First-principles data

Ga₄Fe₃Ru₃Tb₁₀ (No. 146) by PBE => heat of formation -0.34 eV/atom
ZnGeO3 (Ibam) by PBE (remark: doubtful) => hole effective mass (harmonic mean over directions) 2.020 m_0